Task: estimate the r2SCAN on r2SCAN+rVV10 geometries result for a C atom (in C5H9N2, which has no bond to the surface; bonded to 3 H and N; one of 2 alike) of reacted 1,3-dimethylimidazol-2-ylidene (turned into C5H9N2 (with H from the slab, with no bond to the surface)) on hydroxylated anatase TiO$_{2}$(001) surface (4.7 terminal OH/nm²) (coverage 0.78 per nm²) (remark: the real surface's full reconstruction is left out; other products may be lower).
Answer: Bader charge of C (ground state) 0.31 e, Bader charge of C (with the core hole, counting its charge) -0.75 e, adsorbate's gain of Bader electrons with the core hole (which overstates the charge transfer) 0.08 and range of the initial-state C 1s shifts over the like atoms (highest less lowest) 0.33 eV